We ran anisotropic Eliashberg theory in r2SCAN on SmIr3B2 [P6/mmm] and found that its anisotropic Eliashberg Tc (r2SCAN) is 5.9 K.
We ran anisotropic Eliashberg theory in r2SCAN on Co2AsTe2 [P63/mmc] and found that its anisotropic Eliashberg Tc (r2SCAN) is 1.2 K.
When CaYAl2Si2 [P-6m2] is calculated with anisotropic Eliashberg theory in r2SCAN, the anisotropic Eliashberg Tc (r2SCAN) is 1.8 K.
When CaYRu4Si4 [P4/mmm] is calculated with anisotropic Eliashberg theory in r2SCAN, the anisotropic Eliashberg Tc (r2SCAN) is 0.0 K.
When Na3PtH4 [Pmmm] is calculated with anisotropic Eliashberg theory in r2SCAN, the anisotropic Eliashberg Tc (r2SCAN) is 0.4 K.
When CuBe3 [P6_3/mmc] is calculated with anisotropic Eliashberg theory in r2SCAN, the anisotropic Eliashberg Tc (r2SCAN) is 1.3 K.
When Tl3Se2 [R-3m] is calculated with anisotropic Eliashberg theory in r2SCAN, the anisotropic Eliashberg Tc (r2SCAN) is 2.8 K.
When YSn4As5 [I4/m] is calculated with anisotropic Eliashberg theory in r2SCAN, the anisotropic Eliashberg Tc (r2SCAN) is 2.0 K.
When HfZrCu [P4/nmm] is calculated with anisotropic Eliashberg theory in r2SCAN, the anisotropic Eliashberg Tc (r2SCAN) is 0.1 K.
When Th2RhAu [P2_1/m] is calculated with anisotropic Eliashberg theory in r2SCAN, the anisotropic Eliashberg Tc (r2SCAN) is 0.4 K.
When RhH2 [Fm-3m] is calculated with anisotropic Eliashberg theory in r2SCAN, the anisotropic Eliashberg Tc (r2SCAN) is 0.4 K.
We ran anisotropic Eliashberg theory in r2SCAN on Ca2CuH6 [I4/mmm] and found that its anisotropic Eliashberg Tc (r2SCAN) is 16.4 K.
When CaRhH3 [Pm-3m] is calculated with anisotropic Eliashberg theory in r2SCAN, the anisotropic Eliashberg Tc (r2SCAN) is 0.0 K.
We ran anisotropic Eliashberg theory in r2SCAN on LiMg4Sn2B6 [P-3m1] and found that its anisotropic Eliashberg Tc (r2SCAN) is 42.6 K.
We ran anisotropic Eliashberg theory in r2SCAN on Ra7BaPt [I4mm] and found that its anisotropic Eliashberg Tc (r2SCAN) is 0.0 K.
When YZrNbH3 [P4/nmm] is calculated with anisotropic Eliashberg theory in r2SCAN, the anisotropic Eliashberg Tc (r2SCAN) is 4.2 K.
When Li2MgB2 [P-6m2] is calculated with anisotropic Eliashberg theory in r2SCAN, the anisotropic Eliashberg Tc (r2SCAN) is 37.9 K.
When CaTi3Bi4 [Fmmm] is calculated with anisotropic Eliashberg theory in r2SCAN, the anisotropic Eliashberg Tc (r2SCAN) is 0.0 K.
When MgTa3C4 [Pm-3m] is calculated with anisotropic Eliashberg theory in r2SCAN, the anisotropic Eliashberg Tc (r2SCAN) is 6.9 K.
When LiCu2P2 [I4/mmm] is calculated with anisotropic Eliashberg theory in r2SCAN, the anisotropic Eliashberg Tc (r2SCAN) is 0.0 K.
We ran anisotropic Eliashberg theory in r2SCAN on RbIrAs [P4/nmm] and found that its anisotropic Eliashberg Tc (r2SCAN) is 0.3 K.
When Li2PdSi2 [I4_1/amd] is calculated with anisotropic Eliashberg theory in r2SCAN, the anisotropic Eliashberg Tc (r2SCAN) is 1.0 K.
When Th2Re3Al [P6_3/mmc] is calculated with anisotropic Eliashberg theory in r2SCAN, the anisotropic Eliashberg Tc (r2SCAN) is 2.8 K.
We ran anisotropic Eliashberg theory in r2SCAN on Ba4HgGa [P4/mmm] and found that its anisotropic Eliashberg Tc (r2SCAN) is 0.1 K.